Calculated properties

With LAK on r²SCAN geometries, we obtain for a Ga atom (bonded to 4 O; 3.55 Å from the defect) at an O vacancy holding two H (charge +2; as one H on metal and a hydroxyl; the missing O was bonded to 3 Ga; nearest metals Ga at 1.6 Å, Ga at 2.6 Å, Ga at 3.0 Å, Ga at 3.3 Å and Ga at 3.3 Å) in amorphous gallium-zinc oxide (5:1 Ga:Zn) (remark: such values missed their lab check; a learned potential made the glass) a quadrupole coupling C_Q of ⁷¹Ga of 14.1 MHz.
Calculations on In diffusion along the coincidence interface of Cu(111) with β-Si3N4(0001) (matched at 9:1 surface cells, rotated by 0°, Si3N4 strained by -0.3% and -0.3%) with r2SCAN (remark: this method missed its lab check; an idealized interface) yield an energy of the substitutional In above the most stable state of In there of 0.00 eV, an energy of the pair of substitutional In and a vacancy on Cu sites above the most stable state of In there of 0.22 eV and an energy of the In interstitial or interstitialcy above the most stable state of In there of 0.60 eV.
With r²SCAN+rVV10, we obtain for a single W adatom on Cu(111) with Pb in a quarter of its top layer (remark: the adatom is metastable, as it's lower once it enters or rearranges the surface; functionals disagree on its spin; the added element's arrangement is assumed) an energy change on exchange with a surface atom of -1.242 eV.
Calculations on a loss peak (mostly the O-H stretch of hydrogen-bonded OH bonded to Si) in the infrared difference spectrum (after less before, reacting groups only, field normal to the surface, 20 cm-1 line width) of the step O-HfCl3* + MeNH2 → O-HfCl2(NHMe)* + HCl (earlier: HfCl4 binds at O-H and loses Cl as HCl) on hydroxylated α-cristobalite SiO2(101) (single silanols, 4.9 OH/nm²) (cell area 1.6 nm²) with r²SCAN+rVV10 (remark: not checked against measurements; the product may have lower forms) yield an infrared intensity lost (per cell, as that of one line of the same height) of 110 km/mol.